With HSE03, we obtain for a (110) film of Ba2ZnIn (about 14 Å thick, with Ca for the outermost Ba) a density of states within about 0.2 eV of the Fermi energy of 0.701 states/eV per atom.

With PBEsol, we obtain for Ge1 Ta1 Y1 (P4/nmm) a density of states within about 0.2 eV of the Fermi energy of 0.989 states/eV per atom.

Calculations on the (010) surface of Cu2SnTe3 (Imm2) (6.4 Å film) with PBEsol yield a density of states within about 0.2 eV of the Fermi energy of 0.146 states/eV per atom.

Calculations on Au8 In1 Sn2(100) surface (C2/m) (14.7 Å thick film) with HSE06 (remark: doubtful) yield a density of states within about 0.2 eV of the Fermi energy of 0.316 states/eV per atom.

Calculations on Fe1 Mn1 Si1(10-10) surface (P-62m) (16.4 Å thick film) with r2SCAN yield a density of states within about 0.2 eV of the Fermi energy of 0.555 states/eV per atom, a spin polarisation near the Fermi level of -44.47 % and a largest local magnetic moment (spin contribution) of 3.687 μ_B.

Calculations on a (101) film of RuIrCu (about 10 Å thick, with Ni for the outermost Cu) with PBEsol yield a density of states within about 0.2 eV of the Fermi energy of 1.098 states/eV per atom.

Calculations on Sr2PtAl (R3m) with PBEsol yield a density of states within about 0.2 eV of the Fermi energy of 0.827 states/eV per atom and a mean magnitude of the group velocity on the Fermi surface of 4.082 10⁵ m/s.

With vdW-DF3-opt1, we obtain for a 2D slab of Al1 Ni5 Se2 (I4/mmm) (1 ML) a density of states within about 0.2 eV of the Fermi energy of 0.449 states/eV per atom.

Calculations on the (001) surface of Hf2CuGe2 (C2/m) (8.6 Å film) with r²SCAN+SOC yield a density of states within about 0.2 eV of the Fermi energy of 0.617 states/eV per atom.

Calculations on Bi2 Ca1 Zn2 (P-3m1) with LDA yield a density of states within about 0.2 eV of the Fermi energy of 0.079 states/eV per atom.

With PBEsol, we obtain for Ag4 Au1(10-11) surface (R-3m) (7.4 Å thick film) a density of states within about 0.2 eV of the Fermi energy of 0.276 states/eV per atom.

Calculations on La1 Se5 Y4(11-20) surface (R-3m) (8.1 Å thick film) with HSEsol yield a density of states within about 0.2 eV of the Fermi energy of 0.444 states/eV per atom.

With optB86b-vdW, we obtain for Ir1 Sc1 Y1 Zn1 (F-43m) a density of states within about 0.2 eV of the Fermi energy of 0.567 states/eV per atom and a mean magnitude of the group velocity on the Fermi surface of 5.304 10⁵ m/s.

With WC, we obtain for a slab model of the (100) surface of Au4 Cu5 Zn1 (roughly 13 angstroms thick, using the ordered phase's crystallographic axes) (remark: doubtful) a density of states within about 0.2 eV of the Fermi energy of 0.287 states/eV per atom.

With rVV10, we obtain for Sb3 Sn1 Te6 (Cm) a density of states within about 0.2 eV of the Fermi energy of 0.434 states/eV per atom.

Calculations on Al3 La3 Si1(010) surface (Imm2) (8.8 Å thick film) with PBEsol yield a density of states within about 0.2 eV of the Fermi energy of 0.925 states/eV per atom.

Calculations on Ga3 Nb4 V1(101) surface (I4/mcm) (11.1 Å thick film) with r²SCAN+SOC yield a density of states within about 0.2 eV of the Fermi energy of 0.825 states/eV per atom.

Calculations on Ag2 Cu1 Sn1 Te4(100) surface (I-42m) (6.1 Å thick film) with HISS yield a density of states within about 0.2 eV of the Fermi energy of 0.431 states/eV per atom.

With PBEsol, we obtain for Au1 In1 Pd1 Y1(110) surface (F-43m) (4.8 Å thick film) (remark: doubtful) a density of states within about 0.2 eV of the Fermi energy of 0.623 states/eV per atom.

Calculations on the (100) surface of BaZn2Bi2 (I4/mmm) (7.5 Å film) with BLYP (remark: doubtful) yield a density of states within about 0.2 eV of the Fermi energy of 0.387 states/eV per atom.

Calculations on Ag4 Ca5 Zn1(110) surface (P4/mmm) (10.3 Å thick film) with SOGGA yield a density of states within about 0.2 eV of the Fermi energy of 0.790 states/eV per atom.

With r²SCAN+D3(BJ), we obtain for Au1 Ba2 O4 (I4/mmm) a density of states within about 0.2 eV of the Fermi energy of 0.079 states/eV per atom.

Calculations on Pd1 Pt1 Zr6 (I4/mmm) with r²SCAN+D3(BJ)-ATM yield a density of states within about 0.2 eV of the Fermi energy of 0.754 states/eV per atom.

With r2SCAN, we obtain for La1 Ni1 Rh1 Sb1 Sn1(100) surface (P4/nmm) (4.4 Å thick film) a density of states within about 0.2 eV of the Fermi energy of 0.603 states/eV per atom.

With LDA, we obtain for ordered Ba0.5Sr0.5Al (Cmcm) a density of states within about 0.2 eV of the Fermi energy of 0.580 states/eV per atom.

Calculations on the (101) surface of Sc5RhGa4 (P4/mmm) (12.9 Å film) with PBEsol (remark: doubtful) yield a density of states within about 0.2 eV of the Fermi energy of 0.591 states/eV per atom.

With LDA, we obtain for Co1 V7(100) surface (I4/mmm) (10.3 Å thick film) a density of states within about 0.2 eV of the Fermi energy of 1.110 states/eV per atom.

With HSE06, we obtain for a (001) film of Fe5Co6Al (about 12 Å thick ({110} on the underlying cubic axes)) a density of states within about 0.2 eV of the Fermi energy of 0.136 states/eV per atom, a spin polarisation near the Fermi level of 97.47 % and a largest local magnetic moment (spin contribution) of 3.341 μ_B.

Calculations on the (11-20) surface of Hf2InC (R3m) (8.2 Å film) with PBEsol yield a density of states within about 0.2 eV of the Fermi energy of 0.666 states/eV per atom.

Calculations on Ca1 Ga2 Pt1(001) surface (Cmcm) (10.4 Å thick film) with PBEsol yield a density of states within about 0.2 eV of the Fermi energy of 0.455 states/eV per atom.

With HSE12s, we obtain for La2 Sr1(10-10) surface (P-3m1) (6.6 Å thick film) a density of states within about 0.2 eV of the Fermi energy of 1.201 states/eV per atom.

Calculations on Au3 Co1 Ni2 Sn6(100) surface (C2/m) (12.7 Å thick film) with PBEsol yield a density of states within about 0.2 eV of the Fermi energy of 0.606 states/eV per atom.